formula & space group & theory & remark & result \\
\hline
Pt2SeS & P-4m2 & DFT-r2SCAN & - & E_f -0.4 eV/atom \\
Sr6Y3Cu8FeO22 & P2/m, no. 10 & r2SCAN+U & the magnetic order is undecided & highest magnetic moment on any atom 3.39 μB; saturation magnetic polarisation Js 0.12 T; abs(P(EF)) 100 %; energy advantage of parallel spin alignment over the best alternative arrangement 0.0 meV per magnetic atom \\